When MoVS$_{2}$Se$_{2}$ in P-6m2 is calculated with PBE+D3(BJ), the N(E) within ~0.4 eV of E$_{F}$ is 0.397 states/eV per atom, the spin polarization near the Fermi level is -25.32 % and the maximum spin magnetic moment on a single atom is 0.637 μB.
When alpha-cristobalite GeO$_{2}$ (100) (7.4 Å slab) is calculated with PBE (remark: doubtful: it includes the strain energy of another functional's geometry), the specific surface energy is 0.50 J/m2.
We ran PBE on $\mathrm{V_{Mo}}^{×}$ in Mo$_{2}$RuIrO$_{8}$ (molybdenum ruthenium iridium oxide) in Cmmm (24-atom supercell, referenced to the pure elements) and found that its formation enthalpy is 3.57 eV.
We ran SevenNet-l3i5 (machine-learned potential) on Hf$_{2}$ZrTi$_{2}$N$_{5}$ (hafnium zirconium titanium nitride) in Imm2 and found that its formation enthalpy is -1.74 eV per atom.